Calculated properties

reconstructed fluorinated wurtzite ZnO(10-10) surface bearing F, after adsorption of 1.5 HF molecules per nm², lateral cell area of 1.34 nm² by r2SCAN+rVV10 (remark: a rebuilt layer, which a real surface needn't reach; from a provisional projection) -> mean ICOHP of the intact back bonds to Zn before the modification (lifted surface O bonded to 2 H of the added atoms) -1.83 eV, mean ICOHP of the intact back bonds to Zn after the modification (lifted surface O bonded to 2 H of the added atoms) -1.15 eV